DFT results

Q: What does PBEsol+D3(BJ) give for BaSrCa$_{2}$Zn$_{2}$Te$_{6}$ (space group Amm2) (remark: doubtful: it includes the strain energy of another functional's geometry)?
A: The E$_{f}$ is -1.2 eV atom⁻¹.

Task: estimate the r2SCAN+rVV10 result for Ba2Zn4AlGaCd2 (space group Amm2).
Answer: E$_{f}$ -0.3 eV atom⁻¹

Task: estimate the HSE06 hybrid DFT result for Sc$_{6}$Zn$_{2}$HgAl$_{3}$ (space group Cmmm).
Answer: E$_{f}$ -0.5 eV atom⁻¹

Q: What does r2SCAN meta-GGA give for Li2CdGeS2Se2 (space group C2)?
A: The E$_{f}$ is -0.9 eV atom⁻¹.

Q: What does MACE-MPA-0+D3(BJ) (machine-learned potential) give for Ba$_{4}$Tl$_{3}$InBi$_{3}$As (space group Cm)?
A: The E$_{f}$ is -0.6 eV atom⁻¹.

Q: What does TPSS give for HgAlSe (space group P$\bar{6}$m2) (remark: doubtful: it includes the strain energy of another functional's geometry)?
A: The E$_{f}$ is -0.4 eV atom⁻¹.

Task: estimate the RPA@r2SCAN result for La$_{2}$N (space group P4/mmm) (remark: doubtful: it includes the strain energy of another functional's geometry).
Answer: E$_{f}$ -0.8 eV atom⁻¹

Task: estimate the HSE06 hybrid DFT result for In$_{4}$GaAs$_{5}$ (space group R3m) (remark: doubtful: it includes the strain energy of another functional's geometry).
Answer: E$_{f}$ -0.4 eV atom⁻¹

Q: What does r2SCAN+rVV10 give for ReNbB$_{2}$ (space group Amm2)?
A: The E$_{f}$ is -0.5 eV atom⁻¹.

Task: estimate the DFT (PBEsol) result for SrAuO$_{2}$ (space group C2/m).
Answer: E$_{f}$ -1.6 eV atom⁻¹

Q: What does r2SCAN meta-GGA give for AgInSiSe$_{4}$ (space group I$\bar{4}$)?
A: The E$_{f}$ is -0.5 eV atom⁻¹.

Task: estimate the PET-MAD-S 1.6 (machine-learned potential) result for L12 Pt$_{3}$Pb (space group Pm$\bar{3}$m).
Answer: E$_{f}$ -0.1 eV atom⁻¹

Q: What does HSE06 hybrid DFT give for In$_{2}$S$_{2}$Se (space group I4$_{1}$md)?
A: The E$_{f}$ is -0.6 eV atom⁻¹.

Q: What does PET-OMAD-S (machine-learned potential) give for ZnTiN2 (space group P3m1)?
A: The E$_{f}$ is -1.0 eV atom⁻¹.

Q: What does rVV10 give for HfSnS$_{2}$Te$_{2}$ (space group P3m1)?
A: The E$_{f}$ is -0.6 eV atom⁻¹.

Task: estimate the r2SCAN meta-GGA result for Ag$_{2}$HgGeS$_{2}$Se$_{2}$ (space group Fmm2).
Answer: E$_{f}$ -0.3 eV atom⁻¹